r²SCAN run on MgTaRu2 [Fm-3m] finished: bulk modulus = 213 GPa
r2SCAN+U run on NiSb2O4 [P42/mbc] finished: bulk modulus = 65 GPa
r²SCAN run on Pt4Cu3Ge [I4/mmm] finished: bulk modulus = 213 GPa
r2SCAN+rVV10 run on TiB [Pnma] finished: bulk modulus = 219 GPa